{"compound": "orthorhombic Na2AuP", "space_group": "Cmcm, orthorhombic", "method": "r2SCAN, fully quasi-harmonic", "α_V/3 at 300 K (r2SCAN, full QHA) [ppm/K]": 38.7}
{"compound": "tetragonal Sr2TiNbO6", "space_group": "I4/m, tetragonal", "method": "r2SCAN, fully quasi-harmonic", "α_V/3 at 300 K (r2SCAN, full QHA) [ppm/K]": 10.0}